Q: What does PBEsol+U give for the hafnium zirconium titanium selenide HfZr2TiSe8 (space group P-4m2) (remark: doubtful: the gap is so narrow that the bands may be inverted)?
A: The CBM effective mass is 0.43 m₀.

Q: What does DFT-LDA give for Ga4AlP2As3 (space group R3m) (+1% equibiaxial strain in (0001))?
A: The CBM effective mass is 0.08 m₀.

Q: What does rev-vdW-DF2 give for SiO2 (space group Cc) (-1.2% uniaxial deformation along [010])?
A: The CBM effective mass is 0.53 m₀.
In the lab, SiO2 (amorphous) shows an electron mass of 0.5 m_e (film, tunnelling effective mass, thermally grown thin oxide, Fowler-Nordheim tunnelling).

Q: What does DFT (PBE) give for ordered Sn0.5Si0.5C (space group P3m1) (+1.2% equibiaxial strain in (0001))?
A: The CBM effective mass is 0.39 m₀.

Task: estimate the rSCAN result for cotunnite (PbCl2) (space group Pnma) (remark: doubtful: the k-points may have missed a band edge, or a crossing of bands).
Answer: CBM effective mass 0.72 m₀

Q: What does DFT (PBE) give for ordered In0.8Al0.2P (space group Imm2) (at p = 6 GPa)?
A: The CBM effective mass is 0.11 m₀.

Q: What does RPBE give for TiSiC2 (space group P3m1) (+1.5% equibiaxial strain in (0001)) (remark: doubtful)?
A: The CBM effective mass is 0.26 m₀.

Q: What does optB88-vdW give for rhombohedral LaAlO3 (+0.8% equibiaxial strain in (0001))?
A: The CBM effective mass is 0.94 m₀.

Q: What does PBE+D3(BJ) give for ordered Ga0.8Al0.2As (space group R3m)?
A: The CBM effective mass is 0.04 m₀.

Task: estimate the DFT (PBE) result for HfZrSn2S8 (space group C2/m).
Answer: CBM effective mass 0.20 m₀

Task: estimate the DFT-LDA result for CO2 (space group P6222) (at 3 GPa).
Answer: CBM effective mass 1.14 m₀

Task: estimate the DFT (PBEsol) result for Ba2ScSbO6 (space group P4/mmm).
Answer: CBM effective mass 0.36 m₀